Simulation summary

Calculations on Ba3HfSnO7 (I4mm) with DFT-PBEsol (remark: doubtful) yield an orientationally averaged effective hole mass (harmonic average) of 1.387 m₀.
With DFT-PBE, we obtain for tetragonal barium dioxide (+3.6% shear strain between [001] and [100]) an orientationally averaged effective hole mass (harmonic average) of 2.950 m₀, an energy relative to the unstrained structure of 1.941 meV per atom and a σ_shear of 1.031 GPa.
With DFT-PBE, we obtain for InGa5Al2N8 (I-4m2) an orientationally averaged effective hole mass (harmonic average) of 0.445 m₀.
With DFT-PBE, we obtain for YSc3GaN5 (Cm) an orientationally averaged effective hole mass (harmonic average) of 0.588 m₀.
Calculations on delafossite AgTaN2 (+1% biaxial strain in the (11-20) plane, other dimensions held) with DFT-PBE yield an orientationally averaged effective hole mass (harmonic average) of 0.339 m₀, an energy relative to the unstrained structure of 3.545 meV per atom and an average in-plane stress (tensile positive) of 4.253 GPa.
Calculations on Mg2Zn3O5 (Cm) with DFT (r2SCAN) (remark: doubtful) yield an orientationally averaged effective hole mass (harmonic average) of 0.843 m₀.
Calculations on SiGe5N8 (Pm) (+0.75% shear strain between [010] and [001]) with GLLB-SC (remark: doubtful) yield an orientationally averaged effective hole mass (harmonic average) of 8.862 m₀.
Calculations on Ga3Al3NAs5 (Pmm2) (-0.8% biaxial strain in the (001) plane) with DFT-PBE yield an orientationally averaged effective hole mass (harmonic average) of 0.142 m₀, an energy relative to the unstrained structure of 1.033 meV per atom and an average in-plane stress (tensile positive) of -0.971 GPa.